Calculated properties

TiVAl2O6 (space group R-3) by PBEsol -> maximum site-projected spin moment 2.146 Bohr magnetons
LuSi2NbO8 (space group I-4m2), substitutional gallium on the silicon site (GaSi) (site 1 of 2), substitution level 1/6 by PBE (remark: doubtful) -> net spin magnetisation per cell 0.816 Bohr magnetons, maximum site-projected spin moment 0.131 Bohr magnetons